Simulation summary

At the vdW-DF level, ordered GeS0.5Se0.5 (space group Pmn21) shows a formation energy from the elements of -0.37 eV/atom.